Calculated properties

(100) Ti₂Co₂Cu surface (#127), 10.0 Å thin film
functional: HISS
work function: 3.80 eV

(100) ordered Sn₀.₄Ge₀.₂Si₀.₄ surface (#12), 10.4-Å-thick slab passivated with hydrogen
functional: DFT-PBEsol
electron affinity: 3.99 eV